Computed values

* surface-bound Al(CH3)3F on aluminum-terminated Al3Ta(110): rev-vdW-DF2 nearest surface Al distance from adsorbate F 1.80 Å, longest Al-C bond length in the adsorbate 2.01 Å, r(Al–F) within the adsorbate 1.91 Å
* CH3F adsorbed on bare NiAl(110), coverage 1.08 per nm², intact: r2SCAN+rVV10 minimum F-Al distance between adsorbate F and surface Al 2.18 Å, largest Δd(C-F) on adsorption 0.044 Å, largest Δd(C-H) on adsorption -0.004 Å